Computed values

| formula | space group | system | functional | remark | result | measured |
|---|---|---|---|---|---|---|
| rhombohedral Mn<sub>2</sub>ZrSnO<sub>6</sub> (manganese zirconium tin oxide) | R3, #146 | - | PBEsol | - | maximum spin magnetic moment on a single atom 4.324 μ_B | - |
| Sb1 Sc1 Se2 Te1 | - | isolated sheet | r²SCAN | doubtful | VBM depth below vacuum 6.30 eV | - |
| HfSiS | P4/nmm | -1% biaxial strain in the (001) plane | MACE-MPA-0 (machine-learned potential) | - | softest optical mode frequency at q = 0 (negative if unstable) 97.60 cm-1 | - |
| rhombohedral C1 Cu1 N1 O1 | R3m, #160 | - | MACE-MPA-0 (machine-learned potential) | - | volume per atom 13.5 A^3/atom | - |
| fcc Cd | - | - | PBE | - | D<sub>calc</sub> 8.258 g/cc | Cd (hcp, P63/mmc): density = 8.7 g/cm³ |
| orthorhombic Na<sub>2</sub>FeO<sub>4</sub> (sodium iron oxide) | Cmcm, #63 | (001) plane strained biaxially by -2.4%, remaining dimensions unchanged | PBE | - | maximum spin magnetic moment on a single atom 1.177 μ_B; energy difference ΔE with respect to the unstrained lattice 4.250 meV per atom; mean in-plane normal stress in the tension-positive convention -2.114 GPa | - |
| rhombohedral Li<sub>8</sub>HfO<sub>6</sub> (lithium hafnium oxide) | R-3, #148 | (0001)-plane biaxial strain: +3.6% | PBEsol | - | lattice strain perpendicular to the (0001) planes -2.112 % | - |
| LaSb2As3 | P-6m2 | +1.5% biaxial strain in the (10-10) plane | PBE | doubtful | electronic DOS in a window of about ±0.2 eV centered on the Fermi energy 0.337 states/eV per atom | - |
| orthorhombic C1 Mn1 P1 | Pmm2, #25 | - | PBE | - | D<sub>calc</sub> 5.061 g/cc; mean nearest-neighbor separation 1.880 angstrom; cell parameter a 2.850 angstrom; length of lattice vector b 4.866 angstrom; lattice parameter c 4.633 angstrom; average Mn-site bond length (2 nearest neighbors) 2.199 angstrom | - |
| tetragonal BaAgV<sub>2</sub>F<sub>11</sub> (barium silver vanadium fluoride) | I4/m, #87 | - | PBE+U | - | volume per atom 12.8 A^3/atom | - |
| trigonal CdZn<sub>3</sub>Te<sub>4</sub> (cadmium zinc telluride) | P3m1, #156 | - | PBE0 | - | calculated bandgap 2.34 eV | - |
| tetragonal NbZrO<sub>4</sub> (niobium zirconium oxide) | P-4m2, #115 | - | PBEsol | - | elastic stiffness constant C<sub>33</sub> 312.6 GPa; elastic stiffness constant C<sub>44</sub> 33.54 GPa; Poisson's ratio ν<sub>H</sub> in the Hill approximation 0.336; polycrystalline P-wave velocity 6.882 km s⁻¹; shear sound speed (polycrystalline) 3.421 km s⁻¹; Debye temperature from elastic wave velocities 519.0 K | - |
| orthorhombic Ti-Co-Ir compound TiCoIr | Imma, #74 | keeping the WCoIr lattice | PBEsol | - | electronic DOS in a window of about ±0.2 eV centered on the Fermi energy 1.309 states/eV per atom | - |
| TiHf<sub>2</sub>S<sub>6</sub> (titanium hafnium sulfide) | - | isolated sheet | RPBE | - | E<sub>vac</sub> − E<sub>CBM</sub> 5.43 eV | - |
| trigonal Ru-Co-Ni compound Ru<sub>3</sub>Co<sub>2</sub>Ni | P-3m1, #164 | - | r²SCAN | - | magnetic moment per atom 0.97 Bohr magnetons per atom | - |
| tetragonal Ta-V-Ru compound TaVRu<sub>2</sub> | P4/mmm, #123 | (001) plane strained biaxially by -2.25%, remaining dimensions unchanged | PBEsol | - | electronic DOS in a window of about ±0.2 eV centered on the Fermi energy 0.873 states/eV per atom; mean Fermi speed 3.937 10⁵ m/s; energy difference ΔE with respect to the unstrained lattice 29.52 meV per atom; mean in-plane normal stress in the tension-positive convention -15.32 GPa | - |
| tetragonal Pb5 S1 Te4 | I4/mmm, #139 | (001)-plane biaxial strain: -1% | PBEsol | doubtful: the gap is so narrow that the bands may be inverted | electron effective mass 0.15 m₀ | - |
| Ti3AlC2 | P63/mmc | -1.5% biaxial strain in the (0001) plane | PBEsol | - | volume per atom 12.2 A^3/atom | - |
| hexagonal WMoN<sub>2</sub> (tungsten molybdenum nitride) | P-6m2, #187 | - | PET-MAD-S 1.6 (machine-learned potential) | - | volume per atom 10.1 A^3/atom | - |
| hexagonal Ta<sub>2</sub>NbC<sub>3</sub> (tantalum niobium carbide) | P-6m2, #187 | keeping the Ta<sub>2</sub>NbN<sub>3</sub> lattice | PBE | - | electronic DOS in a window of about ±0.2 eV centered on the Fermi energy 0.746 states/eV per atom | - |
| HfTiS2Se2 | - | sheet, +2% biaxial strain in its plane | PBE | doubtful: the gap is so narrow that the bands may be crossed or inverted | calculated minimum direct band gap 0.105 eV | - |
| rhombohedral As1 In5 P4 | R3m, #160 | (0001)-plane biaxial strain: +1.5% | PBE+D3 | - | volume per atom 27.3 A^3/atom | - |
| B1 HfN | - | - | AM05 | - | electronic DOS in a window of about ±0.2 eV centered on the Fermi energy 0.293 states/eV per atom; mean Fermi speed 11.30 10⁵ m/s | - |
| tetragonal Ge1 Si1 Sn2 Te8 | P-42m, #111 | - | HSE06 | - | calculated bandgap 0.00 eV | - |